Calculated properties

Si0.5Ge0.5(100), with OH on each dimer's Si and H on its Ge, on alternate sides of the row, etch step (*Ge)(*GeH)(*Si)Si(OH) + HBr(g) → (*Ge)(*GeH)SiBr(OH) + *SiH (HBr breaking the Si-Si back bond), at the Si that starts bonded to O at 1.66, Si at 2.36, Ge at 2.40 and Ge at 2.47 Å, whose 2.36 Å bond breaks, 1.22 nm² cell
functional: rev-vdW-DF2//r2SCAN+rVV10
remark: not checked against measurements; one random arrangement of the alloy; other bonds change too
energy change on forming the product from the separated reactants: -0.65 eV

the reaction MoO(OH)* + H* → MoO* + H2O* on Mo(321)
functional: r2SCAN+rVV10//rev-vdW-DF2
remark: this method puts whole depositions too far uphill
reaction energy with each species adsorbed separately: 1.34 eV

non-crystalline SiO2 with 4.1 surface OH groups per square nanometer, reaction O-[C3H9Si]* + Mo(NtBu)2(NMe2)2 → O-Mo(NtBu)2(NMe2)* + [C3H9Si]NMe2 (Mo(NtBu)2(NMe2)2 = bis(tert-butylimido)bis(dimethylamido)molybdenum) at a full inhibitor layer of (dimethylamino)trimethylsilane (bound by SiMe3(NMe2) + H* → SiC3H9* + C2H7N; 2.8 per nm²), less one molecule per cell,, A = 1.45 nm² per cell
functional: rev-vdW-DF2//r2SCAN+rVV10
remark: not checked against measurements; one patch of a glass that a learned potential made; the slab has a lower form
energy of the adsorbed products relative to the separated reactants: 1.22 eV
ΔE_r for non-interacting reactants going to non-interacting products: 0.50 eV

(0001) surface of fluorinated α-Al2O3, 15.3 F atoms/nm², ligand transfer F* + AlCl(CH3)2 → CH3* + AlFCl(CH3), which hands CH3 to a top Al atom (originally bonded to 3 O and 3 F), surface area of 1.37 nm² per cell
functional: ωB97M-V//r2SCAN+rVV10
remark: not checked against measurements; a surface atom is also pulled from its site
reaction energy to the adsorbed products, referenced to the separated reactants, excluding desorption: 0.47 eV

non-crystalline HfO2 with 6.7 surface OH groups per square nanometer, reaction [C4H9S]* + HfCp(NMe2)3 → NMe2* + [C4H9S]Hf(C5H5)(NMe2)2 (HfCp(NMe2)3 = (cyclopentadienyl)tris(dimethylamido)hafnium) at a full inhibitor layer of butanethiol (bound by BuSH + OH* → C4H9S* + H2O; 3.3 per nm²), less one molecule per cell,, A = 1.19 nm² per cell
functional: ωB97M-V//r2SCAN+rVV10
remark: not checked against measurements; in the adsorbed product the ligand only bridges to the surface; one patch of a glass that a learned potential made
energy of the adsorbed products relative to the separated reactants: -0.55 eV

chlorine-covered silicon (001) 2×1 surface, reaction SiH4(g) + Cl* → SiH3* + HCl(g) (exchange with a surface group; the two bonds swap partners) at a surface Si atom, A = 2.36 nm² per surface cell
functional: r2SCAN+rVV10
remark: not checked against measurements; other bonds change too
energy change on going from the separated reactants to the separated products: 0.61 eV
reaction energy to the adsorbed product state, referenced to the separated reactants, before desorption: 0.71 eV

clean In2O3(111) surface of the bixbyite phase, ligand transfer O* + TiF4 → O-TiF3* + F*, which hands F to a top In atom (originally bonded to 5 O), surface area of 1.78 nm² per cell
functional: ωB97M-V//r2SCAN+rVV10
remark: not checked against measurements; the ligand ends on another atom
energy of the product relative to the separated reactants: -1.57 eV
ΔE_rxn (separated reactants → product, most favourable site found): -2.08 eV

breakdown of Al(C2H5)3 already adsorbed on Al/Rh-terminated RhAl(110) into Al(C2H5)2* and C2H5*
functional: RPBE//rev-vdW-DF2
remark: this method puts whole depositions too far uphill
reaction energy with each species adsorbed separately: -0.29 eV

Ta(C2H5)I4(ads) → Ta(C2H4)I4(ads) + H(ads) on Al-terminated Al3Ta(110)
functional: rev-vdW-DF2
remark: this method puts whole depositions too far uphill
reaction energy with each species adsorbed separately: 0.45 eV

*RuF5 + *Al → *RuF4 + *AlF on Ru(0001)
functional: r2SCAN+rVV10//rev-vdW-DF2
remark: this method puts whole depositions too far uphill
reaction energy with each species adsorbed separately: -2.01 eV

SiCl* + H* → HCl* + Si* on tetragonal WSi2 (112), Si-terminated surface
functional: rev-vdW-DF2
remark: not checked against measurements
reaction energy with each species adsorbed separately: 1.27 eV

amorphous hydrogenated silicon carbonitride (a-SiCN:H) containing 39 at.% hydrogen (Si36N22C28H54 model), reaction Si-C + NH3 → Si-NH2 + H-C of one molecule with one Si-C bond, one typical scissile bond of 1.85 Å, first coordination shell of the attacked Si: 1 H, 1 N, 2 C, of the leaving C: 1 H, 3 Si at 106°, 110° and 116° from the bond
functional: PBE0-D3(BJ) on r2SCAN+rVV10 geometries
remark: the same calculation in r2SCAN+rVV10 missed its lab check on reaction energies; the glass is a bond-switching model
energy of the product minus that of the free molecule plus the empty glass: 1.07 eV

reaction Co(acac)* + H* → Co* + Hacac* on Co(0001), Hacac: acetylacetone (enol), acac: acetylacetonate
functional: r2SCAN+rVV10//rev-vdW-DF2
remark: this method puts whole depositions too far uphill
reaction energy with each species adsorbed separately: 0.95 eV

α-AlF3(01-12) decorated with a single added AlF3 unit, ligand transfer F* + SiCl4 → Cl* + SiFCl3, which hands Cl to the added Al atom (originally bonded to 5 F), surface area of 1.92 nm² per cell
functional: HSE06-D3(BJ)//r2SCAN+rVV10
remark: not checked against measurements; the product has a lower form
energy change of reaction, separated reactants to products after desorption: 0.69 eV
energy to desorb the gaseous product: 1.11 eV

bare Pt(111), reaction RuO4 → RuO3* + O*, 1.07 nm² cell
functional: optB88-vdW//r2SCAN+rVV10
remark: not checked against measurements; its electronic state is in doubt
energy of the adsorbed products relative to the separated reactants: -1.63 eV

IrCl(CO)2* dissociation to Ir(CO)2* + Cl* on Si-terminated IrSi(011) (cell axes ordered b < a < c)
functional: rev-vdW-DF2
remark: this method puts whole depositions too far uphill
reaction energy with each species adsorbed separately: -0.78 eV